Compound; System; Method; Remark; C_Q(¹⁷O) [MHz]; Asymmetry parameter η of the electric field gradient tensor
underdense amorphous InGaZnO4 of density 4.75 g/cm³; "O atom (bonded to 4 Zn; 3.62 Å from the defect) at an O vacancy (charge +2; the missing O was bonded to 1 In and 2 Ga; nearest metals In at 2.5 Å, Ga at 2.6 Å, Ga at 2.8 Å, Zn at 3.3 Å and Zn at 3.3 Å)"; r2SCAN; "such values missed their lab check; a learned potential made the glass"; 2.82; 0.42